Computed values

HfO₂:Sr,Ta (3.12 and 6.25 cat%, respectively) in the monoclinic P21/c phase, stress-free, one quasi-random Hf29Ta2SrO64 cell
functional: DFT (r2SCAN)
remark: not checked against measurements
shortest lattice parameter of the pseudocubic cell: 5.122 Å
intermediate pseudo-cubic cell parameter: 5.192 Å
long-axis lattice parameter of the pseudocubic cell: 5.298 Å

orthorhombic antipolar ZrO₂ (space group No. 61, Pbca) containing silicon on 3.12% and tin on 3.12% of its cation sites, stress-free, one quasi-random Zr30SiSnO64 cell
functional: DFT-LDA
remark: not checked against measurements
shortest lattice parameter of the pseudocubic cell: 4.976 Å
intermediate pseudo-cubic cell parameter: 5.028 Å
long-axis lattice parameter of the pseudocubic cell: 5.191 Å

antipolar orthorhombic (Pbca) Hf0.5Zr0.5O2 with Sr on 6.25% of the cation sites and compensating vacancies on 3.12% of the O sites, clamped to the polar phase's (001) plane at 0% biaxial strain, in its own lowest orientation, one quasi-random Hf15Zr15Sr2O62 cell
functional: DFT (r2SCAN)
remark: not checked against measurements
shortest lattice parameter of the pseudocubic cell: 5.058 Å
intermediate pseudo-cubic cell parameter: 5.120 Å
long-axis lattice parameter of the pseudocubic cell: 5.290 Å

antipolar orthorhombic (Pbca) Hf0.5Zr0.5O2 with Al on 6.25% of the cation sites and Ta on 6.25% of the cation sites, clamped to the polar phase's (001) plane at 0% biaxial strain, in its own lowest orientation, one quasi-random Hf14Zr14Al2Ta2O64 cell
functional: DFT-LDA
remark: not checked against measurements
shortest lattice parameter of the pseudocubic cell: 4.932 Å
intermediate pseudo-cubic cell parameter: 4.958 Å
long-axis lattice parameter of the pseudocubic cell: 5.193 Å

antipolar orthorhombic (Pbca) Hf₀.₅Zr₀.₅O₂ doped with 3.12 cat.% Sr, charge-compensated by oxygen vacancies on 1.56% of the O sites, clamped to the polar phase's (001) plane at -3% biaxial strain, in its own lowest orientation, one quasi-random Zr16Hf15SrO63 cell
functional: DFT (PBEsol)
remark: not checked against measurements
shortest lattice parameter of the pseudocubic cell: 4.889 Å
intermediate pseudo-cubic cell parameter: 5.095 Å
long-axis lattice parameter of the pseudocubic cell: 5.295 Å

antipolar orthorhombic (Pbca) HfO2 with S on 3.12% of the anion sites, stress-free, Hf32O62S2 cell
functional: DFT (PBEsol)
remark: not checked against measurements
shortest lattice parameter of the pseudocubic cell: 5.016 Å
intermediate pseudo-cubic cell parameter: 5.069 Å
long-axis lattice parameter of the pseudocubic cell: 5.258 Å

polar orthorhombic (Pca21) Hf0.5Zr0.5O2 with Y on 12.5% of the cation sites and compensating vacancies on 3.12% of the O sites, clamped to the polar phase's (111) plane at -2% biaxial strain, in its own lowest orientation, one quasi-random Hf14Zr14Y4O62 cell
functional: DFT (PBEsol)
remark: not checked against measurements
shortest lattice parameter of the pseudocubic cell: 5.060 Å
intermediate pseudo-cubic cell parameter: 5.095 Å
long-axis lattice parameter of the pseudocubic cell: 5.199 Å

orthorhombic antipolar HfO₂ (space group No. 61, Pbca) containing barium on 3.12% and tantalum on 6.25% of its cation sites, stress-free, one quasi-random Hf29Ta2BaO64 cell
functional: DFT (PBEsol)
remark: not checked against measurements
shortest lattice parameter of the pseudocubic cell: 5.008 Å
intermediate pseudo-cubic cell parameter: 5.066 Å
long-axis lattice parameter of the pseudocubic cell: 5.232 Å